Relaxed structures from a DFT study of CHCC adsorbed on Ir(100)

They can include metastable forms and reference structures, such as a clean host or a free molecule. Learned potentials proposed many of the starting structures, and made any amorphous part.

A slab (C3HIr80), relaxed in rev-vdW-DF2 with the first 48 atoms held:
84
Lattice="10.9144 0 0 0 10.9144 0 0 0 22.5" pbc="T T F"
Ir 0 0 6
Ir 2.729 0 6
Ir 5.457 0 6
Ir 8.186 0 6
Ir 0 2.729 6
Ir 2.729 2.729 6
Ir 5.457 2.729 6
Ir 8.186 2.729 6
Ir 0 5.457 6
Ir 2.729 5.457 6
Ir 5.457 5.457 6
Ir 8.186 5.457 6
Ir 0 8.186 6
Ir 2.729 8.186 6
Ir 5.457 8.186 6
Ir 8.186 8.186 6
Ir 1.364 1.364 7.929
Ir 4.093 1.364 7.929
Ir 6.822 1.364 7.929
Ir 9.55 1.364 7.929
Ir 1.364 4.093 7.929
Ir 4.093 4.093 7.929
Ir 6.822 4.093 7.929
Ir 9.55 4.093 7.929
Ir 1.364 6.822 7.929
Ir 4.093 6.822 7.929
Ir 6.822 6.822 7.929
Ir 9.55 6.822 7.929
Ir 1.364 9.55 7.929
Ir 4.093 9.55 7.929
Ir 6.822 9.55 7.929
Ir 9.55 9.55 7.929
Ir 0 0 9.859
Ir 2.729 0 9.859
Ir 5.457 0 9.859
Ir 8.186 0 9.859
Ir 0 2.729 9.859
Ir 2.729 2.729 9.859
Ir 5.457 2.729 9.859
Ir 8.186 2.729 9.859
Ir 0 5.457 9.859
Ir 2.729 5.457 9.859
Ir 5.457 5.457 9.859
Ir 8.186 5.457 9.859
Ir 0 8.186 9.859
Ir 2.729 8.186 9.859
Ir 5.457 8.186 9.859
Ir 8.186 8.186 9.859
Ir 6.822 1.345 11.823
Ir 1.364 1.371 11.819
Ir 4.101 1.375 11.817
Ir 9.542 1.375 11.817
Ir 1.364 4.088 11.83
Ir 4.101 4.101 11.835
Ir 6.822 4.083 11.838
Ir 9.543 4.101 11.835
Ir 1.364 6.814 11.811
Ir 4.082 6.822 11.791
Ir 6.822 6.826 11.807
Ir 9.561 6.822 11.791
Ir 4.085 9.547 11.796
Ir 6.822 9.534 11.804
Ir 9.558 9.547 11.796
Ir 1.364 9.551 11.808
Ir 2.732 2.722 13.641
Ir 10.911 2.722 13.641
Ir 0.003 5.468 13.639
Ir 2.726 5.468 13.639
Ir 0.002 8.187 13.63
Ir 2.726 8.187 13.63
Ir 5.446 8.185 13.624
Ir 8.198 8.185 13.624
Ir 0.004 10.906 13.632
Ir 2.724 10.906 13.632
Ir 5.441 10.856 13.619
Ir 8.202 10.856 13.619
Ir 5.399 5.502 13.744
Ir 8.244 5.502 13.744
Ir 5.412 2.622 13.813
Ir 8.232 2.622 13.814
C 6.822 4.874 14.949
C 6.821 3.529 15.21
C 6.822 2.18 15.344
H 6.822 1.486 16.18

A slab (C3HIr80), relaxed in rev-vdW-DF2 with the first 48 atoms held:
84
Lattice="10.9144 0 0 0 10.9144 0 0 0 22.5" pbc="T T F"
Ir 0 0 6
Ir 2.729 0 6
Ir 5.457 0 6
Ir 8.186 0 6
Ir 0 2.729 6
Ir 2.729 2.729 6
Ir 5.457 2.729 6
Ir 8.186 2.729 6
Ir 0 5.457 6
Ir 2.729 5.457 6
Ir 5.457 5.457 6
Ir 8.186 5.457 6
Ir 0 8.186 6
Ir 2.729 8.186 6
Ir 5.457 8.186 6
Ir 8.186 8.186 6
Ir 1.364 1.364 7.929
Ir 4.093 1.364 7.929
Ir 6.822 1.364 7.929
Ir 9.55 1.364 7.929
Ir 1.364 4.093 7.929
Ir 4.093 4.093 7.929
Ir 6.822 4.093 7.929
Ir 9.55 4.093 7.929
Ir 1.364 6.822 7.929
Ir 4.093 6.822 7.929
Ir 6.822 6.822 7.929
Ir 9.55 6.822 7.929
Ir 1.364 9.55 7.929
Ir 4.093 9.55 7.929
Ir 6.822 9.55 7.929
Ir 9.55 9.55 7.929
Ir 0 0 9.859
Ir 2.729 0 9.859
Ir 5.457 0 9.859
Ir 8.186 0 9.859
Ir 0 2.729 9.859
Ir 2.729 2.729 9.859
Ir 5.457 2.729 9.859
Ir 8.186 2.729 9.859
Ir 0 5.457 9.859
Ir 2.729 5.457 9.859
Ir 5.457 5.457 9.859
Ir 8.186 5.457 9.859
Ir 0 8.186 9.859
Ir 2.729 8.186 9.859
Ir 5.457 8.186 9.859
Ir 8.186 8.186 9.859
Ir 1.368 1.377 11.814
Ir 4.099 1.361 11.845
Ir 9.539 1.37 11.812
Ir 1.377 4.106 11.836
Ir 4.096 4.096 11.838
Ir 6.807 4.086 11.839
Ir 9.55 4.094 11.818
Ir 1.357 6.805 11.799
Ir 4.093 6.827 11.773
Ir 6.846 6.795 11.796
Ir 9.558 6.814 11.808
Ir 1.354 9.56 11.797
Ir 4.08 9.57 11.809
Ir 6.826 9.56 11.805
Ir 9.552 9.561 11.806
Ir 6.801 1.348 11.853
Ir 2.678 0.026 13.637
Ir 10.901 0.012 13.632
Ir 2.72 2.744 13.647
Ir 8.184 2.724 13.643
Ir 10.909 2.731 13.639
Ir 8.199 5.45 13.644
Ir 10.911 5.461 13.642
Ir 8.237 8.183 13.613
Ir 10.912 8.191 13.619
Ir 8.195 10.913 13.648
Ir 5.454 2.713 13.665
Ir 2.744 5.512 13.742
Ir 5.449 5.487 13.723
Ir 2.621 8.241 13.69
Ir 5.63 8.159 13.659
Ir 5.383 10.825 13.805
C 4.066 6.809 14.767
C 4.07 8.201 15.1
C 5.017 9.298 15.29
H 5.571 9.397 16.231

A slab (C3HIr80), relaxed in rev-vdW-DF2 with the first 48 atoms held:
84
Lattice="10.9144 0 0 0 10.9144 0 0 0 22.5" pbc="T T F"
Ir 0 0 6
Ir 2.729 0 6
Ir 5.457 0 6
Ir 8.186 0 6
Ir 0 2.729 6
Ir 2.729 2.729 6
Ir 5.457 2.729 6
Ir 8.186 2.729 6
Ir 0 5.457 6
Ir 2.729 5.457 6
Ir 5.457 5.457 6
Ir 8.186 5.457 6
Ir 0 8.186 6
Ir 2.729 8.186 6
Ir 5.457 8.186 6
Ir 8.186 8.186 6
Ir 1.364 1.364 7.929
Ir 4.093 1.364 7.929
Ir 6.822 1.364 7.929
Ir 9.55 1.364 7.929
Ir 1.364 4.093 7.929
Ir 4.093 4.093 7.929
Ir 6.822 4.093 7.929
Ir 9.55 4.093 7.929
Ir 1.364 6.822 7.929
Ir 4.093 6.822 7.929
Ir 6.822 6.822 7.929
Ir 9.55 6.822 7.929
Ir 1.364 9.55 7.929
Ir 4.093 9.55 7.929
Ir 6.822 9.55 7.929
Ir 9.55 9.55 7.929
Ir 0 0 9.859
Ir 2.729 0 9.859
Ir 5.457 0 9.859
Ir 8.186 0 9.859
Ir 0 2.729 9.859
Ir 2.729 2.729 9.859
Ir 5.457 2.729 9.859
Ir 8.186 2.729 9.859
Ir 0 5.457 9.859
Ir 2.729 5.457 9.859
Ir 5.457 5.457 9.859
Ir 8.186 5.457 9.859
Ir 0 8.186 9.859
Ir 2.729 8.186 9.859
Ir 5.457 8.186 9.859
Ir 8.186 8.186 9.859
Ir 1.369 1.372 11.819
Ir 4.087 1.361 11.836
Ir 6.82 1.363 11.823
Ir 9.556 1.358 11.826
Ir 1.362 4.1 11.839
Ir 4.085 4.082 11.824
Ir 6.822 4.092 11.812
Ir 9.548 4.094 11.81
Ir 1.363 6.829 11.812
Ir 4.096 6.827 11.801
Ir 6.821 6.824 11.807
Ir 9.547 6.824 11.803
Ir 1.361 9.547 11.808
Ir 9.536 9.543 11.791
Ir 4.094 9.554 11.8
Ir 6.818 9.557 11.813
Ir 5.49 2.733 13.633
Ir 8.189 2.734 13.635
Ir 2.741 5.52 13.629
Ir 5.469 5.475 13.633
Ir 8.184 5.463 13.633
Ir 10.898 5.48 13.634
Ir 2.734 8.2 13.63
Ir 5.456 8.189 13.631
Ir 8.182 8.184 13.631
Ir 10.902 8.18 13.629
Ir 5.45 10.904 13.643
Ir 8.182 10.902 13.638
Ir 10.846 2.745 13.739
Ir 10.872 10.873 13.736
Ir 2.742 10.902 13.757
Ir 2.878 2.863 13.861
C 1.312 0.768 14.887
C 1.276 2.141 15.207
C 2.116 3.163 15.612
H 2.183 3.82 16.477

A slab (C3HIr80), relaxed in rev-vdW-DF2 with the first 48 atoms held:
84
Lattice="10.9144 0 0 0 10.9144 0 0 0 22.5" pbc="T T F"
Ir 0 0 6
Ir 2.729 0 6
Ir 5.457 0 6
Ir 8.186 0 6
Ir 0 2.729 6
Ir 2.729 2.729 6
Ir 5.457 2.729 6
Ir 8.186 2.729 6
Ir 0 5.457 6
Ir 2.729 5.457 6
Ir 5.457 5.457 6
Ir 8.186 5.457 6
Ir 0 8.186 6
Ir 2.729 8.186 6
Ir 5.457 8.186 6
Ir 8.186 8.186 6
Ir 1.364 1.364 7.929
Ir 4.093 1.364 7.929
Ir 6.822 1.364 7.929
Ir 9.55 1.364 7.929
Ir 1.364 4.093 7.929
Ir 4.093 4.093 7.929
Ir 6.822 4.093 7.929
Ir 9.55 4.093 7.929
Ir 1.364 6.822 7.929
Ir 4.093 6.822 7.929
Ir 6.822 6.822 7.929
Ir 9.55 6.822 7.929
Ir 1.364 9.55 7.929
Ir 4.093 9.55 7.929
Ir 6.822 9.55 7.929
Ir 9.55 9.55 7.929
Ir 0 0 9.859
Ir 2.729 0 9.859
Ir 5.457 0 9.859
Ir 8.186 0 9.859
Ir 0 2.729 9.859
Ir 2.729 2.729 9.859
Ir 5.457 2.729 9.859
Ir 8.186 2.729 9.859
Ir 0 5.457 9.859
Ir 2.729 5.457 9.859
Ir 5.457 5.457 9.859
Ir 8.186 5.457 9.859
Ir 0 8.186 9.859
Ir 2.729 8.186 9.859
Ir 5.457 8.186 9.859
Ir 8.186 8.186 9.859
Ir 4.083 1.364 11.839
Ir 6.822 1.36 11.825
Ir 9.56 1.364 11.839
Ir 1.364 4.089 11.836
Ir 4.076 4.098 11.846
Ir 6.821 4.088 11.818
Ir 9.567 4.098 11.846
Ir 1.364 6.812 11.768
Ir 4.11 6.801 11.787
Ir 6.822 6.814 11.807
Ir 9.533 6.801 11.787
Ir 1.364 9.554 11.787
Ir 4.103 9.564 11.8
Ir 6.822 9.563 11.81
Ir 9.54 9.564 11.8
Ir 1.364 1.349 11.855
Ir 5.456 0.001 13.646
Ir 8.187 0.001 13.646
Ir 5.458 2.728 13.645
Ir 8.185 2.728 13.645
Ir 5.468 5.458 13.641
Ir 8.175 5.458 13.641
Ir 5.481 8.185 13.613
Ir 8.162 8.185 13.613
Ir -0.001 2.733 13.659
Ir 2.729 2.733 13.659
Ir 0.01 5.484 13.713
Ir 2.719 5.484 13.714
Ir 2.873 8.176 13.65
Ir 10.77 8.175 13.65
Ir 0.033 10.858 13.738
Ir 2.696 10.859 13.738
C 1.365 7.011 14.754
C 1.364 8.388 15.051
C 1.365 9.852 15.163
H 1.366 10.283 16.175
